| Formula | Space group | System | Method | Result |
|---|---|---|---|---|
| NaPt3B | P6/mmm | - | LAK | electronic DOS in a window of about ±0.4 eV centered on the Fermi energy 0.266 states/eV per atom |
| FePdSn₄ | I422, no. 97 | - | r2SCAN meta-GGA | electronic DOS in a window of about ±0.4 eV centered on the Fermi energy 0.494 states/eV per atom; spin polarization near E_F -27.81 %; maximum site-projected spin moment 2.372 μ_B |
| Y₂PCl₃ | P4/mmm, no. 123 | neutral Pᵢ center, 24 atoms per supercell | DFT (PBEsol) | electronic DOS in a window of about ±0.4 eV centered on the Fermi energy 0.322 states/eV per atom |
| HfTiTe4 | P-3m1 | neutral Ti-on-Te antisite (next to 3 Hf), 24-atom cell | LDA+U | electronic DOS in a window of about ±0.4 eV centered on the Fermi energy 0.586 states/eV per atom |
| Si₁₁C | Cm, no. 8 | neutral Va_Si center (site 2 of 11), 36 atoms per supercell | DFT (PBEsol) | electronic DOS in a window of about ±0.4 eV centered on the Fermi energy 0.164 states/eV per atom |
| RuO2 | P42/mnm | neutral F interstitial, 24-atom cell | revTPSS | electronic DOS in a window of about ±0.4 eV centered on the Fermi energy 0.597 states/eV per atom |
| NbSn₂S₃Se₃ | P3m1, no. 156 | - | DFT (PBEsol) | electronic DOS in a window of about ±0.4 eV centered on the Fermi energy 0.237 states/eV per atom |
| Ge₇C | P3̄m1, no. 164 | - | TPSS | electronic DOS in a window of about ±0.4 eV centered on the Fermi energy 0.124 states/eV per atom |
| SbAs4 | C2/m | neutral Sb vacancy, 30-atom cell | DFT (PBE) | electronic DOS in a window of about ±0.4 eV centered on the Fermi energy 0.250 states/eV per atom |
| Si₃C | R3m, no. 160 | Mg_Si center (next to 3 C), substitution level 1/21 | DFT (PBEsol) | electronic DOS in a window of about ±0.4 eV centered on the Fermi energy 0.193 states/eV per atom |
| Ti₂ZrCN₂ | I4mm, no. 107 | S_N center (next to 2 Ti and 4 Zr), substitution level 1/10 | DFT (PBEsol) | electronic DOS in a window of about ±0.4 eV centered on the Fermi energy 0.329 states/eV per atom |
| LiAlSi | P4/nmm, no. 129 | Cd_Al center, dopant: Cd, 25% | DFT (PBEsol) | electronic DOS in a window of about ±0.4 eV centered on the Fermi energy 0.211 states/eV per atom |
| Ag₃Sb | Pmmn, no. 59 | neutral Agᵢ center, 32 atoms per supercell | DFT (PBE) | electronic DOS in a window of about ±0.4 eV centered on the Fermi energy 0.257 states/eV per atom |
| TaNb₅As₆ | P6̄m2, no. 187 | neutral Va_As center (site 3 of 3), 36 atoms per supercell | LAK | electronic DOS in a window of about ±0.4 eV centered on the Fermi energy 0.294 states/eV per atom |
| ordered In₀.₅Ga₀.₅Te | R3̄m, no. 166 | Zn_Ga center, substitution level 1/7 | DFT (PBEsol) | electronic DOS in a window of about ±0.4 eV centered on the Fermi energy 0.385 states/eV per atom |
| Ge11C | P3m1 | - | GFN1-xTB (tight binding) | electronic DOS in a window of about ±0.4 eV centered on the Fermi energy 0.154 states/eV per atom |